Calculated properties

2×1-reconstructed Si(001) with all other surface sites terminated by H, reaction CH3* + H* → CH4(g) (recombinative desorption) at facing atoms of two dimer rows (Si-CH3 and Ge-H), cell area 2.36 nm² / r²SCAN+rVV10 (remark: its k-points omit Γ, so the gap may be too wide) / E$_{LUMO}$ of the reacted slab vs. vacuum (any gas-phase product removed): -4.10 eV
bare α-quartz SiO$_{2}$(0001) closed by siloxane bridges, etch step (*O)2SiF2 + HF(g) + HF(g) → (*O)SiF3 + *OH + HF(g) (HF breaking the Si-O back bond, with a second HF as the proton's relay; once the site has reacted with 2 HF), cell area 1.44 nm² / r²SCAN+rVV10 (remark: one edge is a state of the slab's back) / E$_{LUMO}$ − E$_{vac}$ of the slab (after the step, any gaseous product desorbed): -2.39 eV
Ge(111), with one H on each top Ge atom, etch step (*Ge)3GeH + NF2(g) → (*Ge)3Ge• + NHF2(g) (NF2• taking H), 1.25 nm² cell / r²SCAN+rVV10 (remark: its k-points omit Γ, so the gap may be too wide) / E$_{LUMO}$ − E$_{vac}$ of the slab (after the step, any gaseous product desorbed): -4.15 eV
β-Si$_{3}$N$_{4}$(0001) terminated with 6.0 NH$_{2}$ and 6.0 NH groups per nm², reaction N-H* + Ge(OEt)4 → N-Ge(OEt)3* + EtOH (first ligand exchange), cell area 1.50 nm² / HSE06-D3(BJ)//r²SCAN+rVV10 / E$_{LUMO}$ of the reacted slab vs. vacuum (any gas-phase product removed): -0.71 eV
dimerized silicon (100)-(2×1) with one Si–H bond per dimer atom, reaction Si-H* + Ge2H6 → Si-GeH3* + GeH4 (ligand exchange on a hydrogen-ended surface; GeH3 = germyl), cell area 1.18 nm² / r²SCAN+rVV10 (remark: its k-points omit Γ, so the gap may be too wide) / E$_{LUMO}$ of the reacted slab vs. vacuum (any gas-phase product removed): -3.74 eV